First-principles data

[r2SCAN] Pd3RhSi8 (Pm-3m), (111)-oriented surface: surface energy = 0.86 J/m2
[r²SCAN+rVV10] Ni3S8 (R-3), (02-21)-oriented surface: surface energy = 0.73 J/m2
[r2SCAN] indium gallium zinc oxide (ZnInGaO4) (Imma), (110)-oriented surface (remark: may be polar): surface energy = 1.48 J/m2
[r2SCAN] ScMg5 (Cmmm), (001) surface: surface energy = 0.92 J/m2
[r2SCAN] rubidium aluminate (RbAlO2) (I-42d), (110)-oriented surface: surface energy = 1.28 J/m2
[r²SCAN+rVV10] Bi8Te3 (R-3m), (01-15)-oriented surface: surface energy = 0.49 J/m2
[r2SCAN] Al8Fe4Sm (I4/mmm), (101)-oriented surface: surface energy = 1.80 J/m2
[r2SCAN] stannite-type silver zinc tin sulfide, (001)-oriented surface: surface energy = 0.38 J/m2